r²SCAN+rVV10 run on LaY6Te8 (Fm-3m) finished: E_f = -1.6 eV atom⁻¹
DFT-r2SCAN run on Ca2Ag3Al5 (P-4m2) finished: calculated energy band gap = 0.0 eV
DFT-HSE06 run on Pr2SbO5F (P21/c) (remark: 4f levels left out) finished: calculated direct band gap = 5.66 eV, calculated Eg (with SOC) = 5.59 eV, calculated smallest same-k valence-to-conduction gap with SOC = 5.66 eV
DFT-r2SCAN run on NbMnGaC (P-3m1) finished: electric field gradient Vzz at Nb = 3.51 ×10²¹ V/m², EFG asymmetry parameter η at the Nb site = 0.00, magnitude of CQ(Nb) = 27.1 MHz, highest Nb NQR frequency = 4.52 MHz, electric field gradient Vzz at Mn = -0.97 ×10²¹ V/m², EFG asymmetry parameter η at the Mn site = 0.00